With ωB97M-V/SMD//B3LYP-D4 with 12 explicit outer waters, we obtain for the aqueous equilibrium [Cd(C3H4N2)(H2O)5]²⁺ ⇌ [Cd(C3H4N2)(OH)(H2O)4]⁺ + H⁺ (ligand, in any protonation state: imidazole) (remark: this method missed its lab check; the method's mean absolute error on like measurements is 1.6 log units) a pKa value at 25 °C of 9.2 and a ΔG°_rxn(25 °C) of 52.2 kJ/mol. With ωB97M-V/C-PCM//B3LYP-D4 with no outer waters and a literature proton hydration energy, we obtain for the acid dissociation [Ta(C2H3O2)(OH)4(H2O)] ⇌ [Ta(C2H3O2)(OH)5]⁻ + H⁺ in water (ligand, in any protonation state: acetate) (remark: the same calculation in ωB97M-V/SMD missed its lab check) a pKa value at 25 °C of 4.4. Calculations on the aqueous equilibrium [MnCl3(H2O)2]⁻ ⇌ [MnCl3(OH)]²⁻ + H2O + H⁺ with LC-ωPBE-D3(BJ)/SMD//B3LYP-D4 with no outer waters and a literature proton hydration energy (remark: the same calculation in ωB97M-V/SMD missed its lab check; the method's mean absolute error on like measurements is 4.1 log units) yield a pKa value at 25 °C of 12.3. Calculations on the formation of [Zr(OH)6]²⁻(aq) and H⁺(aq) from [Zr(OH)5(H2O)]⁻(aq) with ωB97M-V/SMD//B3LYP-D4 with no outer waters and a literature proton hydration energy (remark: this method missed its lab check; the method's mean absolute error on like measurements is 4.1 log units) yield a pKa value at 25 °C of 13.0 and a ΔG°_rxn(25 °C) of 74.1 kJ/mol. With r2SCAN-D4/SMD//B3LYP-D4 with 12 explicit outer waters, we obtain for the solution-phase equilibrium [Cr(OH)2(H2O)4]⁺ ⇄ [Cr(OH)3(H2O)3] + H⁺ (solvent: water) (remark: the same calculation in ωB97M-V/SMD missed its lab check; the method's mean absolute error on like measurements is 2.6 log units) a pKa value at 25 °C of 4.0. Calculations on the reaction [Cr(NH3)(H2O)5]³⁺ ⇌ [Cr(NH3)(OH)(H2O)4]²⁺ + H⁺ in aqueous solution with ωB97M-V/SMD//B3LYP-D4 with no outer waters and a literature proton hydration energy (remark: this method missed its lab check; the method's mean absolute error on like measurements is 4.1 log units) yield a pKa value at 25 °C of -4.4 and a ΔG°_rxn(25 °C) of -25.3 kJ/mol. With PBE0-D3(BJ)/SMD//B3LYP-D4 with 12 explicit outer waters, we obtain for the acid dissociation [SnF3(OH)(H2O)2] ⇌ [SnF3(OH)2(H2O)]⁻ + H⁺ in water (remark: the same calculation in ωB97M-V/SMD missed its lab check; the method's mean absolute error on like measurements is 2.2 log units) a pKa value at 25 °C of 3.9. Calculations on the solution-phase equilibrium [In(SO4)(H2O)5]⁺ ⇄ [In(SO4)(OH)(H2O)4] + H⁺ (solvent: water) (ligand, in any protonation state: sulfate) with ωB97M-V/SMD//B3LYP-D4 with no outer waters and a literature proton hydration energy (remark: this method missed its lab check; the method's mean absolute error on like measurements is 4.1 log units) yield a pKa value at 25 °C of 0.3 and a ΔG°_rxn(25 °C) of 1.5 kJ/mol. With r2SCAN-D4/SMD//B3LYP-D4 with 12 explicit outer waters, we obtain for the reaction [Ru(NH2OH)2(H2O)4]³⁺ ⇌ [Ru(NH2OH)2(OH)(H2O)3]²⁺ + H⁺ in aqueous solution (ligand, in any protonation state: hydroxylamine) (remark: the same calculation in ωB97M-V/SMD missed its lab check; the method's mean absolute error on like measurements is 2.6 log units) a pKa value at 25 °C of 1.0. With ωB97M-V/C-PCM//B3LYP-D4 with no outer waters and a literature proton hydration energy, we obtain for the aqueous equilibrium C6H22N4⁴⁺ ⇌ C6H21N4³⁺ + H⁺ (ligand, in any protonation state: triethylenetetramine) (remark: the same calculation in ωB97M-V/SMD missed its lab check) a pKa value at 25 °C of -5.9. Calculations on the solution-phase equilibrium [Ga(C3H2O4)(H2O)4]⁺ ⇄ [Ga(C3H2O4)(OH)(H2O)3] + H⁺ (solvent: water) (ligand, in any protonation state: malonate) with PBE0-D3(BJ)/SMD//B3LYP-D4 with no outer waters and a literature proton hydration energy (remark: the same calculation in ωB97M-V/SMD missed its lab check; the method's mean absolute error on like measurements is 4.1 log units) yield a pKa value at 25 °C of 1.8. Calculations on the formation of [SiO(C6H4O2)(OH)2]²⁻(aq) and H⁺(aq) from [Si(C6H4O2)(OH)3]⁻(aq) (ligand, in any protonation state: catecholate) with ωB97M-V/SMD//B3LYP-D4 with 12 explicit outer waters plus a DLPNO-CCSD(T) correction found without them (remark: the same calculation in ωB97M-V/SMD missed its lab check; the method's mean absolute error on like measurements is 1.9 log units) yield a pKa value at 25 °C of 13.1.